Computed values

HSE06 on r2SCAN geometries gives an In atom (bonded to 5 O; 3.31 Å from the defect) at interstitial H (charge -1; as H on metal; nearest metals In at 1.8 Å, In at 2.0 Å, In at 3.0 Å, Ga at 3.0 Å and Zn at 3.2 Å) in a-In–Ga–Zn–O with cation ratio In:Ga:Zn = 2:1:2 (remark: such values missed their lab check, which had only other elements; a learned potential made the glass; usually not the lowest form at this charge) a ¹¹⁵In C_Q of -188 MHz.